Simulation summary

At the r2SCAN+rVV10 level, wurtzite AlN with 8.33% Be and 8.33% Hf on the cation sublattice (stress-free, one quasi-random Al40Be4Hf4N48 cell) shows an effective coordination number of nitrogen of 3.9 and a mean bond length of nitrogen atoms of 1.897 Å.

According to r2SCAN+rVV10, layered hexagonal (held flat) Al0.67Sc0.33N with B on 8.33% of the cation sites (clamped to the wurtzite phase's (0001) plane at -2% biaxial strain, one quasi-random Al28Sc16B4N48 cell) has an effective coordination number of nitrogen of 2.9 and a mean bond length of nitrogen atoms of 1.789 Å.

At the r2SCAN+rVV10 level, wurtzite GaN with 16.7% Mg and 16.7% Ti on the cation sublattice ((0001) film at 0% biaxial strain, one quasi-random Ga32Mg8Ti8N48 cell) shows an effective coordination number of nitrogen of 3.9 and a mean bond length of nitrogen atoms of 1.957 Å.

According to r2SCAN+rVV10, wurtzite-type Ga0.75Sc0.25N with lutetium substituted on 2.08% of the cation sites (stress-free, one quasi-random Ga35Sc12LuN48 cell) has an effective coordination number of nitrogen of 3.9 and a mean bond length of nitrogen atoms of 1.983 Å.

At the r2SCAN+rVV10 level, layered hexagonal phase of AlN containing lithium at 16.7% and vanadium at 16.7% of the cation sites, constrained to stay flat (stress-free, one quasi-random Al32Li8V8N48 cell) (remark: an electronic state is unsure) shows an effective coordination number of nitrogen of 4.5 and a mean bond length of nitrogen atoms of 1.938 Å.

According to r2SCAN+rVV10, rock-salt GaN co-doped with 8.33 at.% Mg and 8.33 at.% Si (cation basis) (stress-free, one quasi-random Ga40Mg4Si4N48 cell) has an effective coordination number of nitrogen of 5.8 and a mean bond length of nitrogen atoms of 2.084 Å.

At the r2SCAN+rVV10 level, zinc-blende-type Al0.67Sc0.33N alloyed with Gd at a cation fraction of 4.17% (stress-free, one quasi-random Al30Sc16Gd2N48 cell) shows an effective coordination number of nitrogen of 3.8 and a mean bond length of nitrogen atoms of 1.961 Å.

According to r2SCAN+rVV10, wurtzite AlN with 16.7% Ca and 16.7% Ti on the cation sublattice ((0001) film at +1% biaxial strain, one quasi-random Al32Ca8Ti8N48 cell) has an effective coordination number of nitrogen of 3.5 and a mean bond length of nitrogen atoms of 1.925 Å.

At the r2SCAN+rVV10 level, wurtzite-type Al0.67Sc0.33N with lanthanum substituted on 8.33% of the cation sites ((0001) film at 0% biaxial strain, one quasi-random Al28Sc16La4N48 cell) shows an effective coordination number of nitrogen of 3.6 and a mean bond length of nitrogen atoms of 1.971 Å.

According to r2SCAN+rVV10, La-doped rocksalt Ga0.75Sc0.25N with 4.17% of the cation sites substituted (stress-free, one quasi-random Ga34Sc12La2N48 cell) has an effective coordination number of nitrogen of 4.4 and a mean bond length of nitrogen atoms of 2.069 Å.

According to r2SCAN+rVV10, wurtzite AlN with Zn on 8.33% of the cation sites and Zr on 8.33% of the cation sites ((0001) film at +1% biaxial strain, one quasi-random Al40Zn4Zr4N48 cell) has an effective coordination number of nitrogen of 3.9 and a mean bond length of nitrogen atoms of 1.922 Å.

At the r2SCAN+rVV10 level, Lu-doped rocksalt Al0.75Sc0.25N with 12.5% of the cation sites substituted (stress-free, one quasi-random Al30Sc12Lu6N48 cell) shows an effective coordination number of nitrogen of 5.7 and a mean bond length of nitrogen atoms of 2.116 Å.

According to r2SCAN+rVV10, zinc-blende-type Al0.83Sc0.17N alloyed with Gd at a cation fraction of 4.17% (stress-free, one quasi-random Al38Sc8Gd2N48 cell) has an effective coordination number of nitrogen of 3.8 and a mean bond length of nitrogen atoms of 1.929 Å.

According to r2SCAN+rVV10, layered hexagonal (held flat) Al0.83Sc0.17N with Gd on 8.33% of the cation sites (stress-free, one quasi-random Al36Sc8Gd4N48 cell) has an effective coordination number of nitrogen of 4.3 and a mean bond length of nitrogen atoms of 2.001 Å.

At the r2SCAN+rVV10 level, h-BN-like Al0.75Sc0.25N with 8.33% La substitution on the cation sublattice, layers constrained to be planar (clamped to the wurtzite phase's (0001) plane at -2% biaxial strain, one quasi-random Al32Sc12La4N48 cell) shows an effective coordination number of nitrogen of 3.0 and a mean bond length of nitrogen atoms of 1.855 Å.

At the r2SCAN+rVV10 level, layered hexagonal phase of GaN containing zinc at 16.7% and hafnium at 16.7% of the cation sites, constrained to stay flat (stress-free, one quasi-random Ga32Zn8Hf8N48 cell) shows an effective coordination number of nitrogen of 3.8 and a mean bond length of nitrogen atoms of 1.995 Å.

At the r2SCAN+rVV10 level, tetragonal (P42/nmc) ZrO2 with Nb on 3.12% of the cation sites and N on 1.56% of the anion sites (stress-free, one quasi-random Zr31NbO63N cell) shows an effective coordination number of nitrogen of 2.5 and a mean bond length of nitrogen atoms of 2.017 Å.

According to r2SCAN+rVV10, wurtzite AlN with Zn on 16.7% of the cation sites and Ti on 16.7% of the cation sites ((0001) film at -3% biaxial strain, one quasi-random Al32Zn8Ti8N48 cell) has an effective coordination number of nitrogen of 3.9 and a mean bond length of nitrogen atoms of 1.887 Å.

At the r2SCAN+rVV10 level, wurtzite AlN with Ca on 8.33% of the cation sites and Si on 8.33% of the cation sites ((0001) film at -2% biaxial strain, one quasi-random Al40Ca4Si4N48 cell) shows an effective coordination number of nitrogen of 3.7 and a mean bond length of nitrogen atoms of 1.866 Å.

At the r2SCAN+rVV10 level, sphalerite-structure GaN:(Be,Sn) with 16.7 at.% Be and 16.7 at.% Sn relative to all cations (stress-free, one quasi-random Ga32Be8Sn8N48 cell) shows an effective coordination number of nitrogen of 3.9 and a mean bond length of nitrogen atoms of 1.935 Å.

According to r2SCAN+rVV10, wurtzite AlN with 16.7% Be and 16.7% Ti on the cation sublattice (stress-free, one quasi-random Al32Be8Ti8N48 cell) has an effective coordination number of nitrogen of 3.9 and a mean bond length of nitrogen atoms of 1.878 Å.

According to r2SCAN+rVV10, layered hexagonal phase of GaN containing zinc at 4.17% and niobium at 2.08% of the cation sites, constrained to stay flat (stress-free, one quasi-random Ga45Zn2NbN48 cell) has an effective coordination number of nitrogen of 3.5 and a mean bond length of nitrogen atoms of 1.939 Å.

According to r2SCAN+rVV10, zinc blende GaN with Mg on 4.17% of the cation sites and Zr on 4.17% of the cation sites (stress-free, one quasi-random Ga44Mg2Zr2N48 cell) has an effective coordination number of nitrogen of 4.0 and a mean bond length of nitrogen atoms of 1.955 Å.

According to r2SCAN+rVV10, rock-salt GaN co-doped with 33.3 at.% Ca and 16.7 at.% Ta (cation basis) (stress-free, one quasi-random Ga24Ca16Ta8N48 cell) has an effective coordination number of nitrogen of 3.9 and a mean bond length of nitrogen atoms of 2.097 Å.